HSE06 ΔSCF on r2SCAN+rVV10 geometries predicts that a Si atom (in SiH3; bonded to 3 H, and to As of the surface) of the adsorbed product of the step SiH3(NiPr2) → SiH3* + NiPr2* on clean (110)-oriented InAs surface (coverage 0.64 per nm²) (remark: its lab check passed, but had no case like this; the product may have lower forms) has a Si 2p3/2 binding energy (referenced to the vacuum level of the adsorbate-free surface, calibrated to one measured line) of 105.25 eV.
ωB97M-V//ωB97X-D3(BJ) gives the gas-phase dissociative electron attachment e⁻ + TeMe(NHtBu) → Te(NHtBu) + CH3⁻ (remark: not checked against measurements) a thermodynamic threshold energy at 0 K of 2.09 eV.
r2SCAN+rVV10 predicts that the reaction La* + TaCl5(g) → [1 Ta in La's place, with 2 Cl adsorbed]* + LaCl3(g) at a top La atom (originally bonded to 6 O) on clean hexagonal La2O3(0001) surface (1.20 nm² cell) (remark: not checked against measurements) has a calculated reaction energy of the conversion reaction of -3.33 eV.
HSE06 (partly with r2SCAN force constants) + T-matrix and Boltzmann transport predicts that N on O's site in wurtzite ZnO in P63mc (neutral, 1 unpaired electron, 1e20 defects/cm³) (remark: the same calculation in r2SCAN missed its lab check; leaves out scattering by the defect's spin or reorientation; the change in the bonds probably reaches beyond the atoms calculated; the longest shear waves are probably too slow) has an average inverse relaxation time for phonon-defect scattering at 0.5 THz (force-constant change ΔK only) of 0.34 ns⁻¹ and an average inverse relaxation time for phonon-defect scattering at 1 THz (force-constant change ΔK only) of 3.5 ns⁻¹.
r2SCAN+rVV10 gives a top Al atom (originally bonded to 3 O and 3 F) carrying 3 OiPr (the surface has 3 F fewer) on fluorinated α-Al2O3(0001), with 15.3 F per nm² (1.37 nm² cell) (remark: a state may be metastable) a Bader atomic charge of Al of 2.60 e, a Q_Bader(ligands, total) of -2.49 e, an outward relaxation of the Al atom of 0.31 Å, a shortest bond length between the Al atom and the surface of 2.04 Å and a residual coordination number of the Al atom to the surface of 3.
HSE predicts that Si_Ga near the Si3N4/GaN polar-face interfaces (4.0 Å into the GaN from interface 2, the N face, (000-1), of GaN against Si3N4, at a site bonded to 4 N) (remark: one site in one model; shallow levels aren't counted) has a stable charge state across the GaN band gap of 1 e.
HSE predicts that a N_{O}-N_{O} pair in m-HfO2 (on the O site with 3 Hf neighbours at a mean 2.08 Å and the O site with 3 Hf neighbours at a mean 2.08 Å, net spin 1 μB at charge +1 and 0 μB at charge 0) (remark: it has rearranged away from the named sites; one charge is never the lowest (negative U); the host also self-traps holes; such values missed their lab check) has a spectral width of the emission at T = 0 K (h⁺ capture, initial q = 0) of 0.54 eV.
r2SCAN-D4/SMD//B3LYP-D4 with 12 explicit outer waters predicts that the aqueous half-reaction [GeCl(OH)3] + 2 H⁺ + 2 e⁻ ⇌ [GeCl(OH)(H2O)] + H2O (remark: the method's mean absolute error on like measurements is 0.30 V) has a standard redox potential (vs. SHE) of -0.25 V.
optB88-vdW//rev-vdW-DF2 gives the reaction Rh(CH2CHCH2)(CO)* → Rh(CH2CHCH2)* + CO* on Si-terminated MnP-type RhSi(011) (axes b < a < c) precovered with 6.3 Cl per nm² (1.58 nm² cell) (remark: the same calculation in rev-vdW-DF2 missed its lab check on clean surfaces' barriers; the barrier may be far too high, as the path may not begin at the reactant's lowest pose) an ETS − EIS, with the adsorbed reactant as initial state of 0.98 eV and a transition-state energy relative to the separately adsorbed products of 1.13 eV.
r²SCAN predicts that an In atom (bonded to 6 O at 2.17 to 2.23 Å) in amorphous oxide of In and Zn in the atomic ratio 5:1 (defect-free, quenched sample 3) (remark: such values missed their lab check, which had only other elements; a learned potential made the glass) has a ¹¹⁵In quadrupolar coupling constant C_Q of 88 MHz and a quadrupole asymmetry parameter η of 0.70.
DD-PBE0 + transition-state theory with r2SCAN prefactors gives oxygen vacancy in amorphous In–Hf–Zn–O (In:Hf:Zn = 3:1:2) (mean over sites) (remark: a learned potential made the glass; not checked against measurements) an order of magnitude (log10) of the per-second rate of the vacancy's lowest-barrier move at 100 °C, charge state +2 of 5.5.
HSE predicts that O_i near the SiO2/Si-strained Si0.75Ge0.25(001) interface (2.4 Å into the amorphous SiO2 from interface 1, bonded to 2 Si at charge 0, bonded to 2 Si at charge -2, Fermi level at the VBM of Si0.75Ge0.25, against O2 molecules) (remark: one site in one model; the defect moves or rebonds away from this site; not checked against measurements) has an E_f (q = 0) of 1.31 eV.
HSE06 ΔSCF gives an N atom (bonded to 1 H at 1.01 Å and 2 Si at 1.71 to 1.75 Å; 5.1 Å from the defect's centre; 2.9 Å into the amorphous Si3N4 from the other interface) at an N vacancy (charge -1; 5.8 Å into the amorphous Si3N4 from the interface) in a stack of layer of SiO2 on top of Si3N4 (remark: atoms' shifts narrowly missed their lab check; one small model of the interface; a lower structure may be missing) a ΔBE(N 1s) vs. the interior mean of defect-free amorphous Si3N4 of 0.22 eV.
RPBE//r2SCAN+rVV10 gives the reaction Fe* + 3 HCOOH(g) → Fe vacancy holding 3 H + Fe(HCOO)3(g) at a top Fe atom (originally bonded to 5 O) on clean α-Fe2O3(01-12) surface (1.35 nm² cell) (remark: r2SCAN+rVV10 missed its lab check on which materials etch; the last uptake includes an O atom's return to its site) an overall ΔE per removed atom of -0.05 eV.
GGA-PBEsol predicts that the band of the antisymmetric deformation of CH3 bonded to C (4 modes per cell) at the reacting site before the step ZnEt* → Zn* + Et* (earlier: ZnEt2 dissociates at its bond to Et) on uncovered (111) face of iridium (1.0 nm² cell) (remark: such values missed their lab check in r2SCAN+rVV10) has an intensity-weighted centroid of the harmonic frequencies of 1392 cm⁻¹.
transition-state theory on HSE06//r2SCAN+rVV10 gives a single H adatom on monolayer 1T-PtSe2 (remark: the same calculation in r2SCAN+rVV10 missed its lab check on barriers; the prefactor is assumed, and may be tenfold off) a rate constant k_hop(25 °C) per path, easiest direction of 980 s⁻¹, a rate constant k_hop(100 °C) per path, easiest direction of 110000 s⁻¹, a rate constant k_hop(250 °C) per path, easiest direction of 2.8e+07 s⁻¹ and a rate constant k_hop(400 °C) per path, easiest direction of 6.4e+08 s⁻¹.
HSE06 + transition-state theory with a kT/h prefactor predicts that an O vacancy near the amorphous SiO2/β-Ga2O3(-201) interface (1.0 Å into the β-Ga2O3 from interface 1, total charge +2, reaction: H in the O vacancy + H on a nearby anion → the vacancy + H2) (remark: one path at one site in one model; not checked against measurements) has a lg(kf/s⁻¹), ZPE-corrected, at 125 °C of -4.1, a lg(kf/s⁻¹), ZPE-corrected, at 400 °C of 3.1, a base-10 logarithm of the reverse rate constant (s⁻¹) including zero-point energy at 125 °C of -3.7 and a base-10 logarithm of the reverse rate constant (s⁻¹) including zero-point energy at 400 °C of 3.3.
DD-r2SCAN + one-dimensional multiphonon theory with HSE06 coupling predicts that Ag on Si's site in 3C-SiC in F-43m (net spin 2 μB at charge +1 and 3 μB at charge 0) (remark: such values missed their lab check badly, and real capture can be far faster) has a hole capture cross-section σp at room temperature via direct multiphonon emission, defect charge q = 0 before capture of 4.5e-16 cm².
r2SCAN on HSE06 geometries gives a V_{Ga}-S_{O} pair in monoclinic Ga2O3 (charge 0, spin 1/2, on the Ga site with 4 O at a mean 1.84 Å and the O site with 3 Ga at a mean 1.87 Å, about C1 symmetry, nucleus: O with 1 S at 1.60 Å and 1 Ga at 2.02 Å, 1.6 Å from the atom with the most spin) (remark: a lower, rearranged state exists; in a test radical the isotropic part was over 25% off the all-electron value) a ¹⁷O hyperfine coupling (Axx + Ayy + Azz)/3 of -27.7 MHz and an anisotropic ¹⁷O hyperfine coupling constant b (A∥ = a + 2b) of -20.5 MHz.
PBEsol with a finer k-mesh on r2SCAN+rVV10 geometries predicts that a shorted capacitor of polar (Pca21) Hf0.5Zr0.5O2 (001) between Ti-ended TiN(111) electrodes (8 cation planes thick, ordered alloy, rock-salt TiN strained to fit the film, abrupt single-domain model, polarization counted from cubic fluorite, with Nb in place of the metal of the electrode's first plane at its top interface, at the bottom electrode) (remark: the same calculation in r2SCAN+rVV10 missed its lab check; includes any change in the interface's bonding) has a Φn(P away from electrode) − Φn(P toward electrode) of 0.51 eV.
r2SCAN with HSE06 band edges predicts that a C_{Al} center in InAlP2 in P-4m2 (in the growth that favours it most, with chemical potentials relative to the elements of 0 eV for C and -1.49 eV for Al) (remark: not checked against measurements) has a formation energy E_f of the defect with charge +1 for a Fermi level at the top of the valence band of 2.96 eV, a formation energy E_f of the defect with charge 0 for a Fermi level at the top of the valence band of 4.21 eV, a formation energy E_f of the defect with charge -1 for a Fermi level at the top of the valence band of 5.74 eV, a formation energy E_f of the defect with charge -2 for a Fermi level at the top of the valence band of 8.18 eV and a formation energy with the Fermi level at midgap of 4.09 eV.
HSE gives near-interface N_O in an a-HfO2/a-SiO2 stack (1.3 Å into the amorphous HfO2 from interface 1, at a site bonded to 3 Hf) (remark: one site in one model; includes a wider rearrangement of the stack; this method missed its lab check; includes rebonding) a mass-weighted displacement ΔQ between charge states +2 and -1 of 27.8 amu^½ Å.
rev-vdW-DF2 predicts that CH2CHNH2* → CHCHNH2* + H* on Co/Si-terminated CoSi2(110) has a breaking C-H bond distance at the TS of 1.68 Å, a magnitude of the TS imaginary frequency with the slab atoms held fixed of 769 cm⁻¹, a transition-state net Bader charge of the adsorbate of -1.45 e and a ZPE correction to the forward barrier of -0.15 eV.
harmonic transition-state theory on RPBE//rev-vdW-DF2 gives the reaction Ni(acac)2* → Ni(acac)* + acac* on Al/Ni-terminated NiAl(110) precovered with 7.3 CH3 per nm² (1.64 nm² cell, acac: acetylacetonate) (remark: the layer rearranges into a higher form than its reference, and a lower one may exist; getting through the layer probably has a higher barrier; DFT didn't follow the whole path; may be too fast, as any rise to the separated fragments isn't counted) a log10 of the reactive uptake coefficient at 300 °C, excluding site blocking by the layer of -28.2.